DFT results

Q: What does DD-PBE0 give for interstitial O in amorphous In-Ga-Zn oxide (In:Ga:Zn = 1:1:2) (at a site where it rests at charge 0 as a peroxide ion, with O bonded to Ga at 1.90 Å, In at 2.47 Å, and O bonded to Ga at 1.89 Å, Zn at 2.03 Å) (remark: a learned potential made the glass; not checked against measurements, and a related check on crystals missed; a single hole may be bound too weakly; one site in one model; includes a lasting rearrangement of the glass; a lower form of another sort isn't counted)?
A: The transition level below conduction band (-1/-2) is 2.13 eV and the transition level above valence band (-1/-2) is 1.42 eV.

Q: What does HSE06 hybrid DFT give for C on O's site in ZrO2 (Pca21) (on the 4a site with 3 Zr + 1 O neighbours at a mean 2.23 Å)?
A: The zero phonon line (hole capture at charge +2) is 2.91 eV, the relaxation energy (hole capture at charge +2) is 1.44 eV, the emission peak if radiative (hole capture at charge +2) is 1.47 eV and the emission width at 300 K (hole capture at charge +2) is 0.79 eV.

Q: What does CCSD(T)//ωB97X-D3(BJ) give for the gas-phase dissociation SnMeCl → SnMe + Cl (remark: not checked against measurements)?
A: The bond dissociation energy at 0 K is 3.96 eV.

Task: estimate the transition-state theory on HSE06-D3(BJ)//r²SCAN+rVV10 result for the reaction O-H* + Si(nBu)(OH)3 → O-Si(nBu)(OH)2* + H2O (Si(nBu)(OH)3 = butyltrihydroxysilane) on methyl-terminated amorphous SiO2 with residual OH (2.8 Si-CH3 and 1.4 OH per nm²), a model of SiOCH (10 Pa gas pressure, 1.45 nm² cell) (remark: r2SCAN+rVV10 missed its lab check on sticking probabilities; one patch of a glass that a learned potential made; the slab may have a lower form; with estimated vibrations).
Answer: log10 of the net rate per site in s⁻¹, ignoring competing reactions (150 °C) -6.7, log10 of the net rate per site in s⁻¹, ignoring competing reactions (250 °C) -6.1, log10 of the net rate per site in s⁻¹, ignoring competing reactions (350 °C) -5.6 and log10 of the net rate per site in s⁻¹, ignoring competing reactions (450 °C) -5.2

Q: What does LAK on r²SCAN geometries give for an O atom (of a hydroxyl; neighbours Zn at 2.12 Å (which has 4 O), In at 2.17 Å (5 O), In at 2.21 Å (6 O); H at 0.986 Å; 0.99 Å from the defect) at interstitial H (charge +1; as a hydroxyl; nearest metals In at 2.5 Å, Zn at 2.6 Å, In at 2.6 Å, Zn at 2.7 Å and Ga at 2.9 Å) in amorphous InGaZnO4 with a low mass density of 5.53 g cm⁻³ (remark: such values missed their lab check; a learned potential made the glass; includes a lasting rearrangement of the glass)?
A: The quadrupole coupling C_Q of ¹⁷O is -4.95 MHz and the field-gradient asymmetry η is 0.38.

Task: estimate the r²SCAN+rVV10 result for atomic O adsorbed on a free sheet of graphene (adsorbate loading of 0.77 per nm²).
Answer: net Bader charge on the adsorbate -0.87 e, work function change on adsorption 0.34 eV and magnitude of the adsorbate's Hirshfeld spin moment 0.00 μB

Task: estimate the rev-vdW-DF2 result for CNC(CH2)NC adsorbed on O-precovered Rh(111) with 9.9 O atoms per nm² (slab area 1.01 × 10⁻¹⁴ cm² per cell) (remark: the layer rearranges into a higher form than its reference, and a lower one may exist; the search may have missed a lower arrangement of the layer).
Answer: shortest bond from adsorbate C to surface Rh 1.87 Å, longest C-N bond length within the adsorbate 1.41 Å, C-C bond length within the adsorbate 1.35 Å and C-H bond length within the adsorbate 1.09 Å

Task: estimate the GGA-PBEsol result for a single ruthenium adatom at the Sb-substituted A step (square microfacet) of Ru(0001), Sb in every third edge site (remark: the same calculation in r2SCAN+rVV10 missed its lab check on metal adatoms; functionals disagree on its spin; the added element's arrangement is assumed; one such structure, met by chance).
Answer: adsorption energy from the free atom, once it has entered or rearranged the surface -7.968 eV

Q: What does GGA-PBEsol give for anatase-phase TiO2 in which zirconium replaces 1 of the titanium atoms in 8 formula units (single-domain P-42m film, (001) orientation, biaxial strain of 0%, a ≤ b along the ideal anatase axes, fixed cell at 0 K) (remark: the same calculation in r2SCAN+rVV10 missed its lab check)?
A: The permittivity between fields of ±1 MV/cm (normal to the film) is 27.2, the polarization induced by 1 MV/cm (normal to the film) is 2.32 μC/cm² and the energy density stored at 1 MV/cm (normal to the film) is 1.15 J/cm³.

Task: estimate the RPBE on r²SCAN geometries result for one impact of a neutral 25 eV Ar atom on chlorinated monoclinic HfO2(-111), with 2.3 terminal Cl and 6.9 bridging Cl per nm² (incident along the normal, aimed at a point 0.1 Å from the highest Hf atom, on a line that passes 0.10 Å from Hf at the top and 1.27 Å from O 1.5 Å below the top, slab at 0 K, at the moment of the greatest force on the projectile) (remark: not checked against measurements; one trajectory, not a mean).
Answer: potential energy (relative to the slab at rest and the projectile far away) 19.26 eV

Q: What does PBE0-D3(BJ)/SMD//B3LYP-D4 give for the Si(NH2)2F-NHSiH3 + H3O⁺ acid hydrolysis reaction in water (Si–N cleavage, silicon nitride cluster model) (4 added explicit waters, c(etchant) = 1 mol/L, along the associative path) (remark: this method missed its lab check)?
A: The Gibbs energy of the product complex relative to the separated reactants (25 °C) is -102.1 kJ/mol.

Task: estimate the r²SCAN-D4//ωB97X-D3(BJ) result for the gas-phase dissociative ionization e⁻ + SiCpMe2 → SiCpMe⁺ + CH3 + 2 e⁻ (remark: not checked against measurements).
Answer: thermochemical threshold energy at 0 K 9.07 eV

Q: What does HISS give for an O dangling bond (backed by two Hf) with F in place of the O near the interface of amorphous HfO2 on monolayer WSe2 (distance from interface 1 into the amorphous HfO2: 1.1 Å) (remark: one site in one model; shallow levels aren't counted)?
A: The stable charge across the gap of monolayer WSe2 is 0.00 e.

Q: What does HSE06 hybrid DFT give for a Si dangling bond (backed by three Si, a model of the Pb1 centre) near the interface of interface between SiO2 and Si(001) in model 2 (1.1 Å into the Si from interface 2, total charge 0, reaction: Si• + H2 → Si-H + H) (remark: one path at one site in one model; the released atom ends up bonded, not free; this method missed its lab check)?
A: The forward barrier is 1.02 eV, the reverse barrier is 0.65 eV and the reaction energy (final less initial state) is 0.37 eV.

Task: estimate the r²SCAN+rVV10 result for the reaction BuSH → SBu* + H* (by S-H scission, opening one of the surface's Si-N bonds; BuSH = butanethiol) on β-Si3N4(0001) with 6.0 Si-H and 6.0 NH per nm² (1.50 nm² cell).
Answer: length of the new H-N bond in the product 1.01 Å and length of the new S-Si bond in the product 2.19 Å

Task: estimate the r²SCAN+rVV10 result for a w-Al0.67Sc0.33N(0001) capacitor (Al(111) electrodes, shorted, V = 0) (16 cation layers thick, ordered alloy with minority cations in zigzag chains, fcc Al strained to match the film, abrupt interfaces, single domain) (remark: not checked against measurements; an electrode reconstructed).
Answer: out-of-plane zero-field polarization of the structure in the film's middle (counted from the layered hexagonal structure) 106.9 μC/cm², electric displacement field in the film's middle 107.2 μC/cm² and out-of-plane strain in the film's middle (relative to the bulk at the same in-plane lattice) 0.1 %

Q: What does r2SCAN meta-GGA give for interstitial Cu (Cu_i) in cubic MgO (magnesium monoxide) (Fm-3m) (in the lowest-energy configuration along its migration path) (remark: not checked against measurements)?
A: The isotropic principal value of the elastic dipole (positive if it expands the crystal) (charge +1, Fermi level at the valence band top) is 21.6 eV.

Q: What does r²SCAN+rVV10 give for the reaction HfCp(NMe2)3 → C11H22HfN3* + H* (by C-H scission; HfCp(NMe2)3 = (cyclopentadienyl)tris(dimethylamido)hafnium) at a full inhibitor layer of hexafluoroacetylacetone (enol) (bound by Hhfac → C5HO2F6* + ½ H2; 2.7 per nm²), less one molecule per cell, on clean (111) surface of copper (1.48 nm² of surface per supercell) (remark: not checked against measurements; a product has no bond to the surface, and might desorb; the inhibitors move aside, over an unknown barrier)?
A: The reaction energy (from the separated reactants to the adsorbed products) is -0.93 eV.

Q: What does r2SCAN meta-GGA give for fluorite AuAl2(110) with a flat, clean surface ((1×1) surface cell) (remark: the bare face reconstructs in a wider cell)?
A: The relaxation of the top interlayer spacing (negative if it contracts) is -1.7 %.

Q: What does PBE0-D3(BJ)//ωB97X-D3(BJ) give for the gas-phase dissociative electron attachment e⁻ + La(NH2)2 → La(NH2) + NH2⁻ (remark: not checked against measurements)?
A: The thermochemical threshold energy at 0 K is 3.28 eV.

Q: What does LC-ωPBE-D3(BJ)/SMD//B3LYP-D4 with no outer waters give for the aqueous conversion of [MoO3(C6H4O2)]²⁻ (distorted trigonal bipyramidal, singlet, ligand bound by 2 phenolic O) to [MoO3(C6H4O2)(H2O)]²⁻ (octahedral, singlet, ligand bound by 2 phenolic O) (balanced by liquid water; ligand, in any protonation state: catecholate) (remark: not checked against measurements)?
A: The standard Gibbs energy change at 25 °C is 14.1 kJ/mol.

Task: estimate the B2GP-PLYP-D3(BJ)//ωB97X-D3(BJ) result for the gas-phase dissociation Hf(SiH3)(OMe)3 → Hf(SiH3)(OMe)2 + OCH3 (remark: not checked against measurements).
Answer: bond dissociation energy at 0 K 5.54 eV

Q: What does HSEsol give for the Zn-H pair (Zn_Al–H_i) in wurtzite aluminium nitride (minimum-energy configuration at every charge state) (remark: not checked against measurements)?
A: The lowest principal value of the elastic dipole (positive if it expands the crystal) (charge 0) is 9.3 eV, the middle principal value of the elastic dipole (positive if it expands the crystal) (charge 0) is 9.3 eV and the highest principal value of the elastic dipole (positive if it expands the crystal) (charge 0) is 13.0 eV.

Q: What does transition-state theory with Eckart tunneling on PBE0-D3(BJ)//ωB97X-D3(BJ) give for the gas-phase reaction Si(OCH3)3(CH2CH2CH3) + Si(OH)(OSiH3)3 → Si(OCH3)2(CH2CH2CH3)(OSi(OSiH3)3) + CH3OH (second reactant: a molecular model of a lone silanol; surface modeled: silica) (remark: not checked against measurements)?
A: The log10 of the rate constant in cm³ molecule⁻¹ s⁻¹ (100 °C, high-pressure limit) is -26.6, the log10 of the rate constant in cm³ molecule⁻¹ s⁻¹ (200 °C, high-pressure limit) is -24.9, the log10 of the rate constant in cm³ molecule⁻¹ s⁻¹ (300 °C, high-pressure limit) is -23.8 and the log10 of the rate constant in cm³ molecule⁻¹ s⁻¹ (400 °C, high-pressure limit) is -23.0.

Q: What does rev-vdW-DF2 give for CHCHCCH adsorbed on Si-terminated hexagonal MoSi2(10-11) (remark: this method missed its lab check)?
A: The formation energy (against CH4(g) and H2(g)) is 3.88 eV.

Task: estimate the ωB97X-D3(BJ) result for gaseous Pd(PF3) (name: (trifluorophosphine)palladium).
Answer: Pd-P distance 2.113 Å

Task: estimate the r2SCAN meta-GGA result for wurtzite Al0.67Sc0.33N co-doped with Mg (2.08% of cation sites) and Hf (2.08% of cation sites) (cell and ions relaxed to zero stress, single Al30Sc16HfMgN48 SQS cell) (remark: the same calculation in r2SCAN+rVV10 missed its lab check).
Answer: electromechanical coupling kt² 20.7 %

Q: What does GGA-PBEsol give for a V_N defect in the TaN(001)–a-Al2O3–TaN(001) sandwich (site in the electrode's interface layer (interface 1), CN(Al) = 1, CN(Ta) = 5, 8.0×10¹³ cm⁻²) (remark: one site in one model; includes a wider rearrangement of the stack; its own relaxation would lower it; not checked against measurements)?
A: The formation energy at the electrode's Fermi level (against N2 molecules) is 2.93 eV.

Q: What does HSE06 hybrid DFT give for the F-vacancy pair (FO–VAl) in sapphire (aluminum(III) oxide) (charge -1, spin 1/2, about C1 symmetry, nucleus: O with 3 Al at 1.76 to 1.84 Å, 3.13 Å from the atom with the most spin)?
A: The principal ¹⁷O hyperfine value (smallest in size) is -0.57 MHz, the principal ¹⁷O hyperfine value (middle in size) is -0.63 MHz, the principal ¹⁷O hyperfine value (largest in size) is -12.0 MHz and the core-polarization part of the isotropic ¹⁷O hyperfine coupling is 2.95 MHz.

Task: estimate the r²SCAN on r²SCAN+rVV10 geometries result for the reaction Hf-O + H2O → Hf-OH + H-O of one molecule with one Hf-O bond in non-crystalline Hf2Si2O5N2 (one representative 2.36 Å bond, attacked Hf coordinated by 6 O and 1 N, leaving O by 3 Hf at 91° and 124° to that bond) (remark: the same calculation in r2SCAN+rVV10 missed its lab check on reaction energies; a learned potential made the glass; other bonds change too; the search is unsure in glasses with a metal).
Answer: reaction energy (from the free gas and the empty glass, negative if favourable) 1.05 eV

Q: What does r²SCAN-D4//ωB97X-D3(BJ) give for gaseous PbH3 (name: lead trihydride) (remark: not checked against measurements)?
A: The vertical ionization energy is 8.44 eV, the adiabatic ionization energy is 7.57 eV, the vertical electron affinity is 1.51 eV, the adiabatic electron affinity is 2.16 eV and the anion vertical detachment energy is 2.56 eV.

Task: estimate the RPBE on rescaled rev-vdW-DF2 geometries result for Pt in place of one Mo atom in the top plane of the Mo(110) surface (remark: the same calculation in rev-vdW-DF2 missed its lab check on pure metals).
Answer: substitution energy (Pt taken from solid Pt, Mo returned to solid Mo) -0.97 eV and segregation energy (from the like site 4.4 Å deep, negative if this site is favored) -1.31 eV